{"compound": "CaFeN3", "space_group": "#63", "method": "PET-OMat-S (machine-learned potential)", "remark": "without LO-TO splitting", "top optical phonon [cm-1]": 1525}
{"compound": "Pb4SSe2Te", "space_group": "P-4m2", "method": "DFT-PBEsol", "remark": "without LO-TO splitting", "top optical phonon [cm-1]": 191}
{"compound": "Ni5Pd", "space_group": "#123", "method": "EAM (force field)", "remark": "without LO-TO splitting", "top optical phonon [cm-1]": 302}
{"compound": "Na2H11PO8", "space_group": "#31", "method": "rVV10", "remark": "without LO-TO splitting", "top optical phonon [cm-1]": 3443}